Q: What does HSE06 hybrid DFT give for Mn2ZnGa [I4/mmm] (remark: doubtful: it includes the strain energy of another functional's geometry)?
A: The heat of formation is 0.28 eV per atom.

Q: What does r2SCAN meta-GGA give for ordered Sn0.125Ge0.875Se0.125Te0.875 [Cm]?
A: The heat of formation is -0.07 eV per atom.

Q: What does HSE06 hybrid DFT give for Be4CdTe5 [P3m1]?
A: The conduction-band effective mass is 0.64 mₑ.

Q: What does GGA-PBEsol give for KLaO2 [P63/mmc] (on the lattice of KYO2) (remark: doubtful)?
A: The direction-averaged hole mass mh (harmonic mean) is 1.356 mₑ.